First-principles data

Calculations on Hf2N2Se (P63/mmc) (+1.5% biaxial strain in the (0001) plane, other dimensions held) with PET-OMat-S (machine-learned potential) (remark: without LO-TO splitting) yield a highest Γ-point phonon frequency of 647 cm^-1.
Calculations on WRuCu2 (I-4m2) with HSE12s (remark: without LO-TO splitting) yield a highest Γ-point phonon frequency of 245 cm^-1.
Calculations on ZnCuSn2P3Sb (P1) with PET-OMAD-S (machine-learned potential) (remark: without LO-TO splitting) yield a highest Γ-point phonon frequency of 339 cm^-1.
Calculations on CaB<sub>2</sub>SiO<sub>6</sub> (R-3) (under biaxial strain of +1% in the (11-20) plane) with DFT (PBEsol) (remark: without LO-TO splitting) yield a highest Γ-point phonon frequency of 1243 cm^-1.
Calculations on LaFe<sub>2</sub>SiP (I4mm) with hybrid DFT (HSE06) (remark: without LO-TO splitting) yield a highest Γ-point phonon frequency of 431 cm^-1.
With DFT (LDA), we obtain for Be<sub>2</sub>Si (Fm-3m) (remark: without LO-TO splitting) a highest Γ-point phonon frequency of 467 cm^-1.
With PET-OMAD-S (machine-learned potential), we obtain for Rb<sub>2</sub>NaP (P6<sub>3</sub>/mmc) (under biaxial strain of +0.75% in the (0001) plane) (remark: without LO-TO splitting) a highest Γ-point phonon frequency of 170 cm^-1.
Calculations on Ca<sub>2</sub>Ni<sub>3</sub> (P-3m1) with DFT (r2SCAN) (remark: without LO-TO splitting) yield a highest Γ-point phonon frequency of 290 cm^-1.